Computed values

DD-r2SCANH gives O substituting for F in KSnF3 (R-3) (16.7% O) a calculated E_LUMO − E_HOMO of 4.046 eV, a total spin magnetic moment of the cell of 1 Bohr magnetons and a maximum site-projected spin moment of 0.177 Bohr magnetons.